* orthorhombic rubidium silver copper chloride (RbAgCu2Cl4) (space group I222, orthorhombic): r2SCAN+rVV10 ΔHf -1.03 eV atom⁻¹
* monoclinic potassium lithium uranium telluride (K3LiU2Te6) (space group C2/m, monoclinic): r2SCAN+rVV10 magnitude of the U spin magnetic moment with spin-orbit coupling 2.07 μB, net spin magnetisation including spin-orbit coupling 3.82 μB per formula unit